{"compound": "bixbyite indium sesquioxide", "system": "(Al_In–W_In) defect complex, charge state +3, at the In site coordinated by 6 O at 2.13–2.23 Å", "method": "DFT (r2SCAN)", "remark": "such values missed their lab check, which had only other elements", "initial-state chemical shift of the indium 3d binding energy for one atom 2.9 Å from the centre of the defect, referenced to the perfect lattice [eV]": 1.24, "initial-state chemical shift of the indium 3d binding energy for one atom 3.1 Å from the centre of the defect, referenced to the perfect lattice [eV]": 1.24, "initial-state chemical shift of the indium 3d binding energy for one atom 4.4 Å from the centre of the defect, referenced to the perfect lattice [eV]": 0.79, "initial-state chemical shift of the indium 3d binding energy for one atom 4.5 Å from the centre of the defect, referenced to the perfect lattice [eV]": 0.89, "initial-state chemical shift of the indium 3d binding energy for one atom 4.9 Å from the centre of the defect, referenced to the perfect lattice [eV]": 0.68}
{"compound": "indium(III) phosphide (InP)", "system": "(P_In–H_i) defect complex, net charge +1 e", "method": "DFT (r2SCAN)", "remark": "such values missed their lab check, which had only other elements; one k-point can split like atoms by about 0.3 eV", "initial-state In 3d core-level binding-energy shift relative to the perfect crystal, averaged over 3 atoms 5.2 Å from the defect center [eV]": 0.15}